Simulation summary

PET-OMat-S (machine-learned potential) gives NiPdSiSr in P-3m1, No. 164 a volume of 20.0 Å³ per atom.
DFT (r2SCAN) predicts that BaBiBrCa in R-3m, No. 166 has a density of 4.858 g/cm³, a mean distance to the nearest neighbour of 3.240 Å, a lattice constant a of 5.305 Å, a lattice constant c of 39.24 Å and a mean distance from the Bi site to its 4 nearest neighbours of 3.224 Å.
r2SCAN+D3(BJ) gives CSe2 in R-3c, No. 167 (under 1 GPa) a volume of 26.4 Å³ per atom.
DFT (r2SCAN) gives Mn6N2SnZn in P4/mmm, No. 123 a magnetic moment of 2.05 μB per atom.
MACE-MPA-0 (machine-learned potential) predicts that Al4Ni3Pt in Im-3m, No. 229 has a longitudinal speed of sound in a polycrystal of 5.516 km/s, a transverse speed of sound in a polycrystal of 2.431 km/s and an elastic Debye temperature of 349.2 K.
HISS+SOC predicts that C7H4F2Se in P21/m has a theoretical band gap of 2.24 eV.
rev-vdW-DF2 gives BaO6SrTaZr in P4/nmm, No. 129 (sheared by +2.25% between the [001] and [110] axes) a density of states within about 0.4 eV of the Fermi level of 0.196 states/eV per atom.
vdW-DF-cx predicts that 2H-CuO2Y ((0001) in-plane biaxial strain of -1.5%) has an electron effective mass of 0.71 electron masses.
DFT (r2SCAN) gives GdYSb2 in R-3m a theoretical band gap of 0.00 eV.
DFT (r2SCAN) gives Ni2Si4TiV in I4/mmm, No. 139 a density of states within about 0.4 eV of the Fermi level of 0.565 states/eV per atom and an energy relative to the P4/mmm order with 33% unlike pairs of 20.38 meV/atom.
DFT (PBEsol) predicts that Fe3Co2Ni7 in C2 (+1% biaxial strain in the (001) plane) has a lattice constant a of 8.592 Å, a lattice constant b of 4.995 Å, a lattice constant c of 6.003 Å, a density of 8.976 g/cm³, a mean distance to the nearest neighbour of 2.451 Å and a shortest distance from Ni to its first shell of neighbours of 2.453 Å.
hybrid DFT (HSE06) predicts that CaPt3B in P4mm has a formation energy of -0.79 eV per atom.